[r2SCAN meta-GGA] amorphous ternary oxide containing indium and zinc in a mole ratio of 2 to 1, H atom (of a hydroxyl; nearest O at 0.968 and 2.18 Å; its O has Zn at 1.98 Å (which has 4 O), Zn at 2.15 Å (5 O), In at 2.30 Å (5 O)) at interstitial H (charge -1; as a hydroxyl; nearest metals Zn at 2.3 Å, Zn at 2.5 Å, In at 2.7 Å, In at 2.9 Å and In at 2.9 Å) (remark: such values missed their lab check, which had only other elements; a learned potential made the glass; it may ionize in a larger cell; metals trap two of the electrons, and in HSE06 such forms are almost never as stable as charge +1; includes a lasting rearrangement of the glass): ²H NMR quadrupolar coupling parameter C_Q = 0.292 MHz, EFG asymmetry parameter η = 0.01
[ωB97M-V//PBE0-D3(BJ)] gas-phase reaction [Rh(CO)4]2 → 2 Rh(CO)4 (remark: not checked against measurements; unsure, as CCSD(T) disagrees; the dimer is a loose pair): ΔH_diss(298 K) = 156.7 kJ mol⁻¹, G(products) − G(reactants) at 298 K and 1 bar = 98 kJ mol⁻¹, G(products) − G(reactants) at 500 K and 1 bar = 54 kJ mol⁻¹, G(products) − G(reactants) at 700 K and 1 bar = 12 kJ mol⁻¹
[HSE06 hybrid DFT] m-HfO2: on-site spring constant k_min of hafnium in the most compliant direction = 24.0 eV/Å², intermediate principal on-site spring constant k_mid of hafnium = 25.2 eV/Å², Hf self-force constant along the stiffest principal axis = 25.5 eV/Å²
[r²SCAN+rVV10] AlMe2Cl adsorbed on fluorinated β-Ga2O3(010), with 2.9 terminal F and 8.7 bridging F per nm², coverage 0.73 per nm², intact (remark: the surface is metastable, as it has a lower form; at best metastable, as a reacted form is lower in r2SCAN+rVV10): deformation energy of the substrate = 1.50 eV, adsorbate deformation energy = 1.25 eV, adsorbate-surface interaction energy E_int at the adsorbed geometry = -5.19 eV, non-local van der Waals contribution to the adsorption energy = -0.42 eV